Calculations on a sheet of Cd2PCl (+2.4% uniaxial strain in its plane, at right angles to a shortest lattice vector) with PBEsol (remark: doubtful) yield a WF of 4.64 eV. Calculations on a two-dimensional structure of TaMoS2Se2 (both in-plane lattice constants changed by +2%) with PBEsol yield a WF of 5.69 eV. With LDA, we obtain for a two-dimensional structure of SbNbTe4 (uniaxially strained in-plane by +3%, normal to a shortest lattice vector, remaining dimensions unchanged) a WF of 4.74 eV. With r²SCAN+rVV10, we obtain for a two-dimensional structure of TaWTe4 a WF of 5.04 eV. With PBEsol, we obtain for a two-dimensional structure of FeOCl a WF of 6.32 eV. Calculations on a sheet of TaTeSe with r2SCAN yield a WF of 5.18 eV. Calculations on a two-dimensional structure of VSnSe4 with PW91 yield a WF of 5.68 eV. With RPBE, we obtain for a two-dimensional structure of SbVSe4 a WF of 5.34 eV. Calculations on a two-dimensional structure of VOBr (both in-plane lattice constants changed by +1.5%) with BLYP yield a WF of 4.96 eV. With HSE06, we obtain for a two-dimensional structure of SnSeTe (remark: doubtful: this k-mesh is coarse for a metal) a WF of 5.03 eV. Calculations on a two-dimensional structure of SnWSe4 with r²SCAN+rVV10 (remark: doubtful) yield a WF of 5.50 eV. Calculations on a two-dimensional structure of GeSSe (fixed TiSSe cell) with LDA (remark: doubtful) yield a WF of 5.71 eV. Calculations on a two-dimensional structure of CeTe3 (both in-plane lattice constants changed by +1%) with r²SCAN+rVV10 yield a WF of 5.02 eV. Calculations on a two-dimensional structure of Fe4Se3Te with PBEsol (remark: doubtful) yield a WF of 4.18 eV. With PW91, we obtain for a two-dimensional structure of Ca2FeO3Cl (both in-plane lattice constants changed by +2%) a WF of 4.71 eV. With PBE, we obtain for a two-dimensional structure of HfSnS2Se2 (remark: doubtful) a WF of 5.88 eV. With rSCAN, we obtain for a two-dimensional structure of TiSnSe4 a WF of 5.90 eV. Calculations on a two-dimensional structure of NbW2S6 (uniaxial ε = +1.2% along the shortest lattice translation) with LDA yield a WF of 6.02 eV. With PBE, we obtain for a two-dimensional structure of ZrSe2 (fixed VSe2 cell) a WF of 5.05 eV. Calculations on a two-dimensional structure of NbWTe4 (both in-plane lattice constants changed by +3%) with r2SCAN yield a WF of 5.09 eV. With BLYP, we obtain for a two-dimensional structure of VCl3 (both in-plane lattice constants changed by -1.2%) a WF of 5.82 eV. Calculations on a two-dimensional structure of C with PBEsol (remark: doubtful) yield a WF of 4.31 eV. With HSE06, we obtain for a two-dimensional structure of PtMoSeTe3 (remark: doubtful: this k-mesh is coarse for a metal) a WF of 4.39 eV. Calculations on a two-dimensional structure of ScInSe3 with PBEsol yield a WF of 6.13 eV.